hexagonal ZrMoN2 [P-6m2, hexagonal], P dopant on a N site (next to 3 Mo and 2 Zr), substituted fraction x = 1/16 / r2SCAN+SOC / density of states within about 0.4 eV of the Fermi level 0.415 states/eV per atom
monoclinic LaRhSi2 [P2_1/m, monoclinic] / r2SCAN+rVV10 / density of states within about 0.4 eV of the Fermi level 0.548 states/eV per atom
BaPtAl2 [Cmcm], neutral Ba vacancy, 32-atom cell / optB88-vdW / density of states within about 0.4 eV of the Fermi level 0.495 states/eV per atom
Co3PdNi6 [P21/m] / N12 / density of states within about 0.4 eV of the Fermi level 1.281 states/eV per atom / spin polarisation near the Fermi level -65.85 % / largest spin moment on one atom 1.663 μB